r2SCAN+rVV10 run on free-standing (-111) slab of monoclinic (P21/c) Hf₀.₅Zr₀.₅O₂ with 10 cation layers, Hf and Zr in alternate planes, bare (remark: not checked against measurements) finished: d_7,8 (cation layers numbered from the higher-E_vac surface) = 3.149 Å, d_8,9 (cation layers numbered from the higher-E_vac surface) = 3.150 Å, d_9,10 (cation layers numbered from the higher-E_vac surface) = 3.165 Å